Computed values

| Crystal | Space group | Method | Result |
|---|---|---|---|
| Tl2CdSnTe4 | I-42m | r²SCAN+rVV10 | 6s orbital population per Tl atom (occupied states) 1.9; VBM-referenced center of mass of the occupied Tl 6s partial DOS -4.97 eV; 6p orbital population per Tl atom (occupied states) 1.1; 4d orbital population per Cd atom (occupied states) 10; VBM-referenced center of mass of the occupied Cd 4d partial DOS -8.63 eV; 5s orbital population per Sn atom (occupied states) 1.4 |
| LiIn2AsO6 | R3 | r²SCAN | conduction-band effective mass 0.30 m₀ |
| Ta3Nb2 | I4/mmm | r²SCAN | density of states at the Fermi level 1.33 per eV per atom |
| La6BiSe5 | C2/m | r²SCAN+rVV10 | unscreened plasma energy of the conduction electrons 3.51 eV; smallest eigenvalue of the unscreened plasma frequency tensor 3.30 eV; lowest plasmon excitation energy 11.27 eV; solar absorptivity of the opaque material 53 %; visible light transmission (VLT) through a 10 nm film 64 %; hyperbolic spectral bandwidth Δ(ħω) 0.00 eV |
| YCm5N6 | C2/m | HSE | computed spin-resolved band gap (one channel) 2.16 eV |
| beta-bismuth fluoride | - | r²SCAN | K/μ 1.84; longitudinal sound velocity 3.66 km s⁻¹; shear wave velocity 2.05 km s⁻¹; mean sound velocity vm 2.28 km s⁻¹; ΘD 283 K; κ_min 0.75 W m-1 K-1 |
| Ca2Pd4GeAs3 | P-4m2 | r²SCAN | real dielectric function ε1(633 nm) -8.8; absorptive part ε2 of the complex permittivity for 633 nm light 9.6 |
| KCuBr2 | Cmcm | r²SCAN+rVV10 | energy above the convex hull 30 meV atom⁻¹; atomization energy per atom 3.14 eV per atom; density ρ 3.97 g/cm^3 |